DFT results

Calculations on orthorhombic Sc₂S₂Te(010) surface (space group Immm) (film thickness 12.6 Å) with HISS yield an electron affinity of 3.79 eV. With MACE-MPA-0 (machine-learned potential), we obtain for tetragonal Sc₄Mn₄PbSi₃ (space group I4mm) a volume of 17.5 Å³/atom. With HISS, we obtain for the point defect Re(Mn) in G-phase MnAl₁₂ (1/4 substitution) a density of states within about 0.4 eV of the Fermi level of 0.202 states/eV per atom. With DFT (PBEsol), we obtain for monoclinic ZrTi₃Nb₃(100) surface (space group P2₁/m) (film thickness 13.3 Å) a work function of 3.65 eV.